DFT results

DFT (PBEsol) gives the neutral Zr_Ti defect (site 3 of 3) in tetragonal zirconium titanium nitride ZrTiN2 (P4mm, no. 99) (calculated in a cell of 48 atoms) an electronic density of states near the Fermi level (within about 0.4 eV) of 0.385 states/eV per atom.
optB86b-vdW gives the Fe_Pt defect (next to 12 Pt) in cubic Cr-Pt compound CrPt7 (Fm-3m, no. 225) (dopant: Fe, 14.3%) an electronic density of states near the Fermi level (within about 0.4 eV) of 1.063 states/eV per atom, a DOS spin polarization near EF of 7.72 %, a total magnetic moment per cell of 7.119 Bohr magnetons and a maximum local spin moment of 3.221 Bohr magnetons.
DFT (r2SCAN) predicts that the neutral V_Ni defect in rhombohedral PdNi3GeSi3 (R3, no. 146) (calculated in a cell of 32 atoms) (remark: doubtful: the average over energy may be far from the value at the Fermi level itself, and can even change the other way) has an electronic density of states near the Fermi level (within about 0.4 eV) of 0.366 states/eV per atom.
HISS gives the Hf_La defect (3-fold site) in orthorhombic La-Ru-Zn compound La5Ru2Zn (Fmmm, no. 69) (1 in every 20 substituted) an electronic density of states near the Fermi level (within about 0.4 eV) of 0.733 states/eV per atom.
optB86b-vdW gives the neutral V_Al defect in tetragonal Rh-Co-Al compound Rh2CoAl4 (P4/mmm, no. 123) (calculated in a cell of 28 atoms) an electronic density of states near the Fermi level (within about 0.4 eV) of 0.409 states/eV per atom.
r²SCAN+SOC gives the Al_Ti defect in 1T-TiTe2 (P-3m1, no. 164) (1 in every 9 substituted) an electronic density of states near the Fermi level (within about 0.4 eV) of 0.415 states/eV per atom.
r²SCAN+SOC predicts that the neutral In_La defect (10-fold site) in tetragonal lanthanum indium germanide La3In4Ge (I4/mcm, no. 140) (calculated in a cell of 32 atoms) has an electronic density of states near the Fermi level (within about 0.4 eV) of 0.580 states/eV per atom.
WC predicts that bcc Au has an electronic density of states near the Fermi level (within about 0.4 eV) of 0.275 states/eV per atom.
DFT (PBEsol) gives Sn2GeC (P-4m2) an electronic density of states near the Fermi level (within about 0.4 eV) of 0.205 states/eV per atom and an enthalpy of mixing ΔH_mix from the F-43m end members SnC and SnGe of 238.5 meV atom⁻¹.
DFT (r2SCAN) predicts that the Ni_Pd defect (site 3 of 3) in trigonal HfPd3Te7Se (P3m1, no. 156) (1 in every 9 substituted) has an electronic density of states near the Fermi level (within about 0.4 eV) of 0.412 states/eV per atom.
hybrid DFT (HSE06) predicts that the neutral V_P defect (site 3 of 3) in monoclinic La6P5S (C2/m, no. 12) (calculated in a cell of 36 atoms) has an electronic density of states near the Fermi level (within about 0.4 eV) of 0.270 states/eV per atom.
MN15-L predicts that Ir substituting for Co in Ta2Co (I4/mcm) (1 in 8) has an electronic density of states near the Fermi level (within about 0.4 eV) of 0.859 states/eV per atom.
DFT (PBEsol) predicts that BaCoF6 (R-3m) has an electronic density of states near the Fermi level (within about 0.4 eV) of 0.526 states/eV per atom, a DOS spin polarization near EF of -89.43 % and a maximum local spin moment of 0.744 Bohr magnetons.
r²SCAN+D3(BJ)-ATM gives the neutral V_S defect (site 6 of 7) in monoclinic Nb2Mo2S7Se (Pm, no. 6) (calculated in a cell of 24 atoms) an electronic density of states near the Fermi level (within about 0.4 eV) of 0.437 states/eV per atom.
TM gives a neutral N interstitial in Ca5Y3S8 (R-3m) (32-atom cell) an electronic density of states near the Fermi level (within about 0.4 eV) of 0.188 states/eV per atom.
HSE12s predicts that a neutral C interstitial in Nb4IrPd3Si4 (Pm) (24-atom cell) has an electronic density of states near the Fermi level (within about 0.4 eV) of 0.388 states/eV per atom.
r²SCAN+SOC predicts that the neutral H_i defect in trigonal Rh-Zn compound RhZn15 (P312, no. 149) (calculated in a cell of 48 atoms) has an electronic density of states near the Fermi level (within about 0.4 eV) of 0.210 states/eV per atom.
rVV10 gives the neutral H_i defect in orthorhombic zirconium niobium molybdenum sulfide ZrNb2MoS8 (Imm2, no. 44) (calculated in a cell of 24 atoms) (remark: doubtful) an electronic density of states near the Fermi level (within about 0.4 eV) of 0.539 states/eV per atom, a total magnetic moment per cell of 0.691 Bohr magnetons and a maximum local spin moment of 0.111 Bohr magnetons.
LAK gives Ti8V3CrIr4 (Pm-3m) an electronic density of states near the Fermi level (within about 0.4 eV) of 0.648 states/eV per atom, a DOS spin polarization near EF of -77.21 % and a maximum local spin moment of 2.336 Bohr magnetons.
DFT-LDA gives the neutral Zr_Ga defect in tetragonal Zr-Co-Ga compound Zr4CoGa (P4/mcc, no. 124) (calculated in a cell of 24 atoms) an electronic density of states near the Fermi level (within about 0.4 eV) of 1.226 states/eV per atom.
HISS gives tetragonal Sc-Pt-Pd compound Sc2PtPd (P4/mmm, no. 123) an electronic density of states near the Fermi level (within about 0.4 eV) of 0.449 states/eV per atom.
DFT (r2SCAN) gives monoclinic Ti-Pd-Au compound TiPd2Au4 (C2/m, no. 12) an electronic density of states near the Fermi level (within about 0.4 eV) of 0.476 states/eV per atom.
DFT (PBEsol) gives the Zn_Pd defect in AuCu3-type NpPd3 (1 in every 24 substituted) an electronic density of states near the Fermi level (within about 0.4 eV) of 1.777 states/eV per atom, a total magnetic moment per cell of 0.000 Bohr magnetons and a maximum local spin moment of 3.260 Bohr magnetons.
DFT (PBEsol) predicts that the Cr_Ge defect in hexagonal nickel germanide Ni2Ge (P6_3/mmc, no. 194) (1 in every 12 substituted) has an electronic density of states near the Fermi level (within about 0.4 eV) of 0.656 states/eV per atom, a DOS spin polarization near EF of 12.16 %, a total magnetic moment per cell of 2.779 Bohr magnetons and a maximum local spin moment of 2.299 Bohr magnetons.
hybrid DFT (HSE06) predicts that a vanadium dopant on a Ti site (site 1 of 3) in tetragonal HfTi3C2N2 (P4mm, no. 99) (1 in every 12 substituted) has an electronic density of states near the Fermi level (within about 0.4 eV) of 0.200 states/eV per atom, a DOS spin polarization near EF of -1.30 %, a total magnetic moment per cell of 1.661 Bohr magnetons and a maximum local spin moment of 1.860 Bohr magnetons.
HISS gives In substituting for Zr (6-fold site) in Zr3AlC2 MAX phase (P63/mmc) (1 in 18) an electronic density of states near the Fermi level (within about 0.4 eV) of 0.220 states/eV per atom.
DFT (r2SCAN) gives the neutral V_Al defect in tetragonal Ti2IrRhNi2Al2 (P-4m2, no. 115) (calculated in a cell of 32 atoms) an electronic density of states near the Fermi level (within about 0.4 eV) of 0.720 states/eV per atom.
LAK predicts that the Au_Ir defect (14-fold site) in rhombohedral Zr-Ir compound Zr3Ir4 (R-3, no. 148) (1 in every 16 substituted) has an electronic density of states near the Fermi level (within about 0.4 eV) of 0.528 states/eV per atom.
DFT (r2SCAN) predicts that the Pb_Mg defect (5-fold site) in tetragonal magnesium silicide Mg5Si3 (I4/mcm, no. 140) (1 in every 40 substituted) has an electronic density of states near the Fermi level (within about 0.4 eV) of 0.283 states/eV per atom.
r²SCAN+SOC predicts that B11 TiAu (P4/nmm) has an electronic density of states near the Fermi level (within about 0.4 eV) of 0.539 states/eV per atom.
DFT (PBEsol) gives CuAl2-type Ta2Ni an electronic density of states near the Fermi level (within about 0.4 eV) of 0.913 states/eV per atom.
DFT (r2SCAN) gives the P_Sb defect in enargite-type Cu3SbS4 (1 in every 4 substituted) an electronic density of states near the Fermi level (within about 0.4 eV) of 0.148 states/eV per atom.